HSE06 ΔSCF on r²SCAN+rVV10 geometries run on fluorinated wurtzite ZnO(10-10), with 11.9 F per nm², surface O atom (bonded to 3 Zn; 2.7 Å below the adsorbate-free surface's top heavy atom) beside intact adsorbed SiMe3Cl, coverage 0.75 per nm² (remark: its lab check passed, but had no case like this; the surface is metastable, as it has a lower form; at best metastable, as a reacted form is lower; a bond of the surface opens) finished: O 1s core-level binding energy (CLBE, from the surface's pre-adsorption vacuum level, aligned to one measured peak) = 536.53 eV, O 1s BE shift from the substrate signal = -0.72 eV
PBEsol ΔSCF on r²SCAN+rVV10 geometries run on amorphous SiO2 with 4.1 OH per nm², O atom (in ClOP; bonded to P; accepting 2 H bonds from O) of the adsorbed product of the step O-H* + O-POCl2* → (O)2POCl* + HCl (earlier: POCl3 binds at O-H and loses Cl as HCl), coverage 0.69 per nm² (remark: its lab check passed, but had no case like this; one small patch, and a learned potential made the glass; the surface is metastable, as it has a lower form; the product may have lower forms) finished: O 1s core-level binding energy (CLBE, from the surface's pre-adsorption vacuum level, aligned to one measured peak) = 537.77 eV, O 1s BE shift from the substrate signal = -0.39 eV
r²SCAN ΔSCF on r²SCAN+rVV10 geometries run on pristine (-111) facet of m-ZrO2, surface O atom (bonded to 2 Zr, and to Si of the adsorbate; 0.1 Å above the adsorbate-free surface's top heavy atom) beside reacted SiMeCl3 (split into CH3Cl2Si (on O and Zr) and Cl (on Zr)), adsorption density 0.75 nm⁻² (remark: its lab check passed, but had no case like this; other products may be lower) finished: O 1s core-level binding energy (CLBE, from the surface's pre-adsorption vacuum level, aligned to one measured peak) = 536.57 eV, O 1s BE shift from the substrate signal = 1.42 eV, initial-state contribution to the substrate-referenced oxygen 1s binding-energy shift = 0.62 eV, ΔBE_final(O 1s) vs. substrate peak = 0.80 eV
PBEsol ΔSCF on r²SCAN+rVV10 geometries run on hydroxylated α-Al2O3(0001), with 15.3 bridging OH per nm², surface O atom (bonded to H and 2 Al, and to Al of the adsorbate; donating an H bond to O; 0.1 Å above the adsorbate-free surface's top heavy atom) beside the adsorbed product of the step O-AlEt2* + H2O2 → O-AlEt(OEt)* + H2O (earlier: AlEt3 monomer binds at O-H and loses Et as C2H6), coverage 0.73 per nm² (remark: its lab check passed, but had no case like this; the product may have lower forms) finished: O 1s core-level binding energy (CLBE, from the surface's pre-adsorption vacuum level, aligned to one measured peak) = 536.14 eV, O 1s BE shift from the substrate signal = 1.80 eV